Crystal & Symmetry & System & Theory & Result & measured \\
\hline
rock-salt MgO & - & - & r2SCAN+rVV10 & density ρ 3.63 g/cc; cohesive energy 5.36 eV per atom & density 3.58 g/cm³ (periclase, 298 K), cohesive energy 1000 kJ/mol (enthalpy of atomization) \\
CuF$_2$O$_2$Sr$_2$ & I4/mmm, no. 139 & - & r²SCAN & density ρ 5.19 g/cc; formation energy with respect to competing phases 52 meV per atom; cohesive energy 5.01 eV per atom & - \\
Ge$_2$O$_3$ & R-3c, no. 167 & - & r²SCAN & cell volume per atom 17 Å^3/atom & - \\
CaCuSr & P2$_1$/m, no. 11 & - & r²SCAN & cell volume per atom 34 Å^3/atom & - \\
Be$_3$CuS$_4$ & I-42m, no. 121 & - & r2SCAN+rVV10 & ΔH$_f$ -0.9 eV per atom & - \\
Na$_4$S$_4$Si & P-43m, no. 215 & - & r2SCAN+rVV10 & ΔH$_f$ -1.0 eV per atom & - \\
BaFe$_2$OSe$_2$ & Pmmn, no. 59 & - & HSE06 & calculated direct gap E$_g$^dir 3.08 eV & - \\
HMn2O4 & Pmc2_1 & - & r²SCAN & cell volume per atom 9 Å^3/atom & - \\
CrNaO$_6$V & C2, no. 5 & - & r²SCAN & ΔH$_f$ -2.1 eV per atom & - \\
UFe2P2 & I4/mmm & no spin & r²SCAN & bulk modulus B 222 GPa & - \\
Be$_2$P$_2$Sr & I4/mmm, no. 139 & - & LAK & ΔH$_f$ -0.8 eV per atom & - \\
Mn$_6$O$_{12}$W & R-3, no. 148 & - & r2SCAN+U & ΔH$_f$ -2.0 eV per atom & - \\
CoKO$_2$ & I-42d, no. 122 & - & PBE+U & net spin moment 0.0 μB/atom & - \\
CsI$_5$Tl$_4$ & Cmmm, no. 65 & - & r2SCAN+rVV10 & ΔH$_f$ -0.9 eV per atom & - \\
Mn$_2$O$_6$W & P6$_3$22, no. 182 & - & r2SCAN+rVV10 & maximum local magnetic moment 4.19 μ_B; spontaneous magnetization 0.24 T; energy by which FM order is favored over the best competing order -40 meV per magnetic atom & - \\
U2O5(OH) & C2/m & - & r2SCAN+U & cell volume per atom 16 Å^3/atom & - \\